Task: estimate the HSEsol result for Hf<sub>Zr</sub> (site 1 of 2) in orthorhombic Zr<sub>2</sub>TiSiO<sub>8</sub> [Cmm2] (1-in-8 replacement).
Answer: theoretical widest gap near the Fermi level 3.858 eV and theoretical gap between filled and empty levels 3.858 eV